clean Mo(110) single-crystal surface, ordered monolayer of the carboxylic acid C11H5F17O2 (R-COOH → RCOO* + ½ H2, R = 1H,1H,2H,2H-perfluorodecyl), molecular coverage 3.58 nm⁻², 1 per periodic cell
functional: rev-vdW-DF2
remark: this kind of calculation missed its lab check; such changes were mostly too negative; a carboxylate has bent over, and binds through its carbon too
change in work function on coating: 0.74 eV

bare Ta(110), ordered monolayer of the phosphonic acid C10H6F17O3P (R-PO(OH)2 → RPO3H* + ½ H2, R = 1H,1H,2H,2H-perfluorodecyl), 3.72 molecules per nm², 2 per cell
functional: BEEF-vdW on rev-vdW-DF2 geometries
remark: this kind of calculation missed its lab check; such changes were mostly too negative
change in work function on coating: -1.56 eV

clean Cu(100) single-crystal surface, ordered monolayer of the phosphonic acid C4H11O3P (R-PO(OH)2 → RPO3* + H2, R = butyl), molecular coverage 4.51 nm⁻², 2 per periodic cell
functional: BEEF-vdW on rev-vdW-DF2 geometries
remark: this kind of calculation missed its lab check; such changes were mostly too negative
change in work function on coating: 0.22 eV

pristine (111) face of Cu₂O, ordered monolayer of the thiol C12H23F3S (R-SH → RS* + H*, R = 12,12,12-trifluorododecyl, H* on a surface anion), molecular coverage 2.15 nm⁻², 2 per periodic cell
functional: rev-vdW-DF2
remark: this kind of calculation missed its lab check; such changes were mostly too negative; a non-stoichiometric surface may be more stable; includes a rearrangement of the surface
change in work function on coating (the step in the vacuum level, with no band bending): -0.43 eV

clean W(110) single-crystal surface, ordered monolayer of the phosphonic acid C8H19O3P (R-PO(OH)2 → RPO3H* + ½ H2, R = octyl), molecular coverage 4.72 nm⁻², 1 per periodic cell
functional: rev-vdW-DF2
remark: this kind of calculation missed its lab check; such changes were mostly too negative
change in work function on coating: -3.15 eV

bare rutile TiO2(110), ordered monolayer of the thiol C8H18S (R-SH → RS* + H*, R = octyl, H* on a surface anion), 3.49 molecules per nm², 2 per cell
functional: rev-vdW-DF2
remark: this kind of calculation missed its lab check; sensitive to the slab's thickness; such changes were mostly too negative; protons moved, so the layer isn't quite the equation's product
change in work function on coating (the step in the vacuum level, with no band bending): -1.18 eV

bare (0001) surface of α-Al₂O₃, ordered monolayer of the thiol C11H24S (R-SH → RS* + H*, R = undecyl, H* on a surface anion), molecular coverage 2.56 nm⁻², 1 per periodic cell
functional: optB88-vdW on rev-vdW-DF2 geometries
remark: this kind of calculation missed its lab check; such changes were mostly too negative
change in work function on coating (the step in the vacuum level, with no band bending): 0.22 eV

bare monoclinic HfO₂(001) substrate, ordered monolayer of the thiol C4H10S (R-SH → RS* + H*, R = butyl, H* on a surface anion), molecular coverage 2.53 nm⁻², 2 per periodic cell
functional: optB88-vdW on rev-vdW-DF2 geometries
remark: this kind of calculation missed its lab check; such changes were mostly too negative
change in work function on coating (the step in the vacuum level, with no band bending): -1.03 eV

bare Ru(0001), ordered monolayer of the sulfonic acid C12H26O3S (R-SO3H → RSO3* + ½ H2, R = dodecyl), 3.97 molecules per nm², 1 per cell
functional: rev-vdW-DF2
remark: this kind of calculation missed its lab check; such changes were mostly too negative
change in work function on coating: -2.87 eV

bare monoclinic WO3(001), ordered monolayer of the sulfonic acid C18H38O3S (R-SO3H → RSO3* + H*, R = octadecyl, H* on a surface anion), 1.84 molecules per nm², 1 per cell
functional: rev-vdW-DF2
remark: this kind of calculation missed its lab check; such changes were mostly too negative; protons moved, so the layer isn't quite the equation's product
change in work function on coating (the step in the vacuum level, with no band bending): -0.47 eV

clean Au(111) single-crystal surface, ordered monolayer of the thiol C12H26S (R-SH → RS* + ½ H2, R = dodecyl), molecular coverage 3.92 nm⁻², 2 per periodic cell
functional: optB88-vdW on rev-vdW-DF2 geometries
remark: this kind of calculation missed its lab check; without the metal adatoms that real thiolates bind; such changes were mostly too negative; noisy by about 0.05 eV; without the herringbone reconstruction
change in work function on coating: -1.39 eV

pristine (100) face of TiN, ordered monolayer of the thiol C4H10S (R-SH → RS* + ½ H2, R = butyl), molecular coverage 4.48 nm⁻², 2 per periodic cell
functional: BEEF-vdW on rev-vdW-DF2 geometries
remark: this kind of calculation missed its lab check; such changes were mostly too negative
change in work function on coating: 1.01 eV

bare monoclinic ZrO₂(-111) substrate, ordered monolayer of the phosphonic acid C2H7O3P (R-PO(OH)2 → RPO3H* + H*, R = ethyl, H* on a surface anion), molecular coverage 4.51 nm⁻², 2 per periodic cell
functional: optB88-vdW on rev-vdW-DF2 geometries
remark: this kind of calculation missed its lab check; such changes were mostly too negative; a proton has passed between the heads, so the equation gives their average form
change in work function on coating (the step in the vacuum level, with no band bending): -1.13 eV

hydroxylated α-quartz SiO₂(0001) (9.7 geminal silanols/nm²), ordered monolayer of the aminosilane C16H21NSi (O-H* + R-SiMe2(NMe2) → O-SiMe2R* + HNMe2, R = biphenyl-4-yl), molecular coverage 3.25 nm⁻², 2 per periodic cell
functional: optB88-vdW on rev-vdW-DF2 geometries
remark: this kind of calculation missed its lab check; such changes were mostly too negative
change in work function on coating (the step in the vacuum level, with no band bending): -1.58 eV